Calculated properties

Compound & Symmetry & Case & Functional & Calculated E_gap [eV] \\
\hline
Al₂PtRu & P4/mmm, no. 123 & P4/mmm atomic arrangement with 67% mixed pairs & HSE06 & 0.00 \\
VRb₃Te₄ & I4̄3m, no. 217 & - & HSE03 & 1.34 \\
CdSbTe2Cl & C2/m & - & SOGGA & 0.65 \\
ScSb₃Se₄Te₂ & Cm, no. 8 & - & B3LYP & 1.19 \\